Simulation summary

Formula	Symmetry	Theory	Result
SrB2Se4	R-3	r2SCAN+rVV10	shear elastic modulus 9.7 GPa; Young's modulus E 26.0 GPa; Poisson ratio (ν) 0.35; mass density 3.98 g/cm³; bulk modulus B 23.5 GPa; universal anisotropy 6.0
MnNdB₄	Pbam	r²SCAN	first-neighbor distance r(B–B) 1.72 Å; Mn–B nearest-neighbor distance 2.29 Å; Nd–B nearest-neighbor distance 2.69 Å
ZnAu₂Ca	Pnma	r²SCAN	calculated band gap in the presence of spin-orbit coupling 0.00 eV
Ta2PtSe4S2	C2/m	r2SCAN+rVV10	electronic DOS at the Fermi energy 0.15 per eV per atom
filled beta-manganese Co₂Mo₃N	-	r²SCAN	avg. Bader charge (Mo) 0.73 e; avg. Bader charge (Co) -0.31 e; avg. Bader charge (N) -1.55 e
InRh₇	Fm3̄m	r²SCAN	avg. Bader charge (Rh) -0.13 e; avg. Bader charge (In) 0.89 e
PdBaSb	P6̄m2	r2SCAN+rVV10	avg. Bader charge (Ba) 1.32 e; avg. Bader charge (Pd) -0.74 e; avg. Bader charge (Sb) -0.58 e
CoMg₆CuO₈	P4/mmm	r2SCAN+U	Cu local moment -0.60 μB; Co local moment 2.57 μB
Hf2NbZn2	C2/m	r²SCAN	intraband plasma frequency 3.34 eV; rms Fermi velocity ⟨v_F²⟩^(1/2) 3.40 ×10⁵ m/s; resistivity–mean free path product (ρλ) 16.2 ×10⁻¹⁶ Ω m²; smallest principal plasma frequency 2.75 eV; plasma frequency along the direction where it is highest 3.81 eV; resistivity × MFP along the best axis 12.5 ×10⁻¹⁶ Ω m²
PuRbCs₂Br₆	P2₁/c	r2SCAN+U	avg. Bader charge (Cs) 0.87 e; avg. Bader charge (Rb) 0.85 e; avg. Bader charge (Pu) 1.96 e; avg. Bader charge (Br) -0.76 e
CeLiOSe	P4/nmm	r²SCAN	DOS effective mass m_d* of the conduction band 5.2 m₀; effective density of states at the conduction band edge at 300 K 3e+20 cm⁻³; energy separation to the next conduction band of the same spin 0.00 eV; effective hole mass for density of states calculations 20 m₀; effective density of states at the valence band edge at 300 K 2.2e+21 cm⁻³; ΔE to next VB (same spin) 0.00 eV
V₂NbGe₆	C222	r²SCAN	formation energy per atom -0.18 eV per atom
Pd₁₂Ba₂Si₇	P6̄	r²SCAN	imaginary part of the interband dielectric function at 0.5 eV 82; imaginary part of the interband dielectric function at 0.75 eV 60; imaginary part of the interband dielectric function at 1 eV 45; imaginary part of the interband dielectric function at 1.25 eV 32; imaginary part of the interband dielectric function at 1.5 eV 24; imaginary part of the interband dielectric function at 2 eV 16
CdSiAsP	I2₁2₁2₁	r²SCAN	convex hull distance ΔE_hull 6 meV/atom; cohesive energy (E_coh) 3.24 eV per atom; mass density 4.54 g/cm³
Ca2Fe2O7	Fd-3m	r2SCAN+U	log-log slope of magnetic moment versus volume 1.03; bulk modulus B 143 GPa
ordered Hf₀.₅Zr₀.₅Nb₂	F4̄3m	r²SCAN	net spin moment 0.14 μB/atom